Calculated properties

According to r²SCAN, an In atom (bonded to 5 O and 1 H; to 6 O without the defect; 1.97 Å from the defect) at an O vacancy holding one H (charge +1; as H on metal; the missing O was bonded to 2 In and 1 Ga; nearest metals Ga at 1.7 Å, In at 2.2 Å, In at 2.3 Å, Zn at 2.7 Å and Zn at 3.5 Å) in non-crystalline In–Ga–Zn oxide with [In]:[Ga]:[Zn] = 4:2:3 (remark: such values missed their lab check, which had only other elements; a learned potential made the glass) has a quadrupole coupling C_Q of ¹¹⁵In of 158 MHz and a field-gradient asymmetry η of 0.57.